DFT results

HSE06 with spin–orbit coupling run on substitutional As on Si site 1 of plane 1, with 4 Si nearest neighbors, in sample 1 of an amorphous Pt₀.₅₀Si₀.₅₀ contact to Si finished: energy change on segregation from the bulk = -1.00 eV, ΔΦ_Bn = -0.350 eV
r2SCAN (CP2K, relaxed, arrangements: 3) run on silicon diffusion via Si¹⁺-Si¹⁺-O at the -0.1% strained SiO₂/Si(110) interface (model A, entry 61, Si-Si bond length 2.31 Å, Si-O-Si bond angle 150°) finished: reaction energy of the hop = -2.19 eV
r2SCAN (our DFT code, free layers: 3, k points: 12, layers: 7) run on O/Pd(1 ML)/Ir/Rh(111) (ε = +1%) finished: adsorption energy of oxygen at a coverage of 1/4 ML = -1.21 eV
r2SCAN run on wide model 1 of the a-Ti₀.₅₀Si₀.₅₀/Si interface with B_Si in plane 5 (site 1, 4 Si in the first shell) finished: dopant-induced volume change ΔV = -10.1 Å^3, post-dopant-removal residual energy = 0.00012 eV, size of the volume change retained after the dopant is taken out = 0.022 Å^3
PET-MAD (a learned potential, grain ang: 20, relaxed ang: 14) run on Σ = 5 (310) CSL boundary in Mo containing a monovacancy at the site of small atomic volume finished: GB segregation energy E_seg per defect = -2.65 eV, grain boundary formation energy = 1.63 J/m2, grain boundary excess volume = 0.201 Å
r2SCAN (CP2K, on a learned potential's structure, mesh ang: 28, transmission mesh ang: 130) run on S-doped W Σ3(112) grain boundary (interstitial site 1) finished: RA = 2.406 fΩ m²
HSE06 (VASP, unrelaxed) run on wide model 1 of the a-Ti₀.₅₀Si₀.₅₀/Si interface with P_Si in plane 5 (site 8, 4 Si in the first shell) finished: energy change on segregation from the bulk = -0.27 eV, ΔΦ_Bn = -0.476 eV
r2SCAN run on Ru (112̄3) grain boundary (structure 2) with O at interstitial site 1 finished: grain boundary excess volume = 0.499 Å, RA = 0.808 fΩ m²
r2SCAN (VASP, on a learned potential's structure, cutoff ev: 450, mesh ang: 32) run on (110) twist grain boundary (Σ = 3) of Cu containing substitutional solutes, C on the spacious site and S on the confined site finished: GB segregation energy E_seg per defect = -0.62 eV
HSE06 (our DFT code, free layers: 2, layers: 4) run on atomic oxygen on a -3.5% strained Co(0001) surface finished: adsorption energy of oxygen at a coverage of 1/4 ML = -2.52 eV, work function change at 1/4 ML = 0.77 eV
HSE06 with spin–orbit coupling run on P for Si in plane 4 (site 1, with 2 Ge and 2 Si as neighbours) at a contact of amorphous Ti0.50(Si,Ge)0.50 on Si0.5Ge0.5, wide sample 4 finished: energy change on segregation from the bulk = -0.64 eV, ΔΦ_Bn = -0.244 eV
PET-MAD (a learned potential) run on a Σ7(123) grain boundary in Cu with C in hole 2 finished: GB segregation energy E_seg per defect = -0.65 eV, grain boundary formation energy = 0.49 J/m2, grain boundary excess volume = 0.367 Å
r2SCAN run on a Σ11(332) grain boundary in Cu finished: grain boundary formation energy = 0.789 J/m2, grain boundary excess volume = 0.243 Å, RA = 0.184 fΩ m²
r2SCAN (our DFT code, on a learned potential's structure, grain ang: 15, mesh ang: 32, relaxed ang: 10) run on C-doped Mo Σ13(320) grain boundary (configuration 2, dopants at both interstitial sites 1 and 2) finished: GB segregation energy E_seg per defect = -2.28 eV
r2SCAN run on Σ13(134) grain boundary in rhodium with oxygen segregated to interstitial site 2 finished: GB segregation energy E_seg per defect = -1.35 eV, grain boundary excess volume = 0.535 Å